Calculated properties

When Rb2SmHoTe4 (space group P2/m, No. 10) is calculated with r²SCAN+rVV10, the electron band mass is 0.51 m_0. When Mg2BeCl6 (space group C2/c) is calculated with r²SCAN+rVV10, the volume per atom is 24.4 Å³/atom. We ran DFT (r2SCAN) on VCrRh (space group P4/nmm, No. 129) and found that its optical absorption per unit volume of a small spherical particle in water between 400 and 700 nm is 7.9 μm²/μm³ and its optical absorption per unit volume of a small spherical particle in water between 700 and 1350 nm is 3.1 μm²/μm³. When In2BiSb (space group I-42d, No. 122) is calculated with r²SCAN+rVV10, the C11 is 58.7 GPa, the C12 is 33.4 GPa, the C13 is 33.5 GPa, the C33 is 58.5 GPa, the C44 is 26.1 GPa and the C66 is 26.0 GPa. When V2W5Cr (space group Pbam, No. 55) is calculated with DFT (r2SCAN), the ωp is 5.48 eV, the rms band velocity at the Fermi level is 6.71 ×10⁵ m/s, the ρ0λ product is 12.2 ×10⁻¹⁶ Ω m², the minimum unscreened plasma frequency is 4.97 eV, the ħω_p (max) is 5.74 eV and the resistivity–mean free path product along the best axis is 11.2 ×10⁻¹⁶ Ω m². We ran r²SCAN+U on Sr2CrAmO6 (space group P21/c) and found that its volume per atom is 13.2 Å³/atom. When ScNb2Ge2 (space group P4/mbm, No. 127) is calculated with DFT (r2SCAN), the Vzz(Sc) is -1.97 ×10²¹ V/m², the η of the EFG at Sc is 0.00, the Sc NQCC (absolute value) is 10.5 MHz, the highest ν_NQR(Sc) is 2.24 MHz, the Vzz(Nb) is -0.92 ×10²¹ V/m² and the η of the EFG at Nb is 0.18. We ran DFT (r2SCAN) on Ga2Si2O7 (space group C2/m, No. 12) and found that its volume per atom is 10.4 Å³/atom. When Na4CuPu3S8 (space group R-3m, No. 166) is calculated with DFT (r2SCAN), the Cu magnetic moment is -0.25 μ_B and the Pu magnetic moment is 4.37 μ_B. When BaGaIO6 (space group P312) is calculated with DFT (r2SCAN), the electron band mass is 0.62 m_0. We ran r²SCAN+rVV10 on Cs2SnIBr3 (space group I4mm, No. 107) and found that its formation energy from the elements is -1.48 eV/atom. When CaAlSi (space group I41md, No. 109) is calculated with DFT (r2SCAN), the CIE 1976 lightness is 69, the CIE a* is 4, the b* coordinate in CIELAB colour space is -1 and the chroma C* is 4.